First-principles data

crystal & functional & result \\
\hline
the gas-phase addition MoO2Cl2 + HCOOH → MoO(HCOO)(OH)Cl2 & ωB97X-D3(BJ) & Hirshfeld charge at the Mo center of the product 0.92 e \\
gas-phase addition Mo((CH3)3CN)2Cl2 + Si2H6 → Mo(SiH3NC(CH3)3)((CH3)3CN)(SiH3)Cl2 & ωB97X-D3(BJ) & Hirshfeld charge at the Mo center of the product 0.61 e; q(Si) at the reaction center of the product molecule (Hirshfeld) 0.34 e \\